Computed values

Cu2MgO2 (space group P41212) | r2SCAN | net magnetization: 0.00 μB per atom
ilmenite-type LiNbO3 (space group R-3) | r2SCAN | density: 4.41 g cm⁻³ | decomposition energy (negative if stable): 31 meV atom⁻¹ | cohesive energy Ec: 6.07 eV/atom [measured: LiNbO3 (R3c): density = 4.64 g/cm³ (298 K)]
tetragonal Ir3Hg2Zn (space group P4/mmm, no. 123) | r2SCAN | net magnetization: 0.00 μB per atom
tetragonal LuBeC (space group P4_2/mmc, no. 131) | r2SCAN | net magnetization: 0.00 μB per atom
triclinic Ca2Ru(CN)4 (space group P-1, no. 2) | r2SCAN | formation energy per atom: -0.46 eV/atom
triclinic Pb3C12ClF5 (space group P1, no. 1) | r²SCAN+rVV10 | bulk elastic modulus: 86 GPa
orthorhombic CrTeO3 (space group Pnma, no. 62) | r²SCAN+U | net magnetization: 0.00 μB per atom
rhombohedral Ba3UO6 (space group R-3, no. 148) | HSE06 | calculated direct gap Eg^dir: 4.14 eV
trigonal Ni3Pt2Sn4 (space group P3m1, no. 156) | r2SCAN | net magnetization: 0.00 μB per atom
tetragonal NaYVO4 (space group P4/nmm, no. 129) | r²SCAN+U | net magnetization: 0.00 μB per atom
rhombohedral RbCrO2 (space group R-3m, no. 166) | r2SCAN | largest atom-resolved magnetic moment: 2.49 μ_B | net magnetization: 0.00 T | FM stabilisation energy against the most favourable competing order: -1 meV per magnetic atom
monoclinic CoMnF4 (space group P2/m, no. 10) | r²SCAN+U | calculated bandgap: 3.19 eV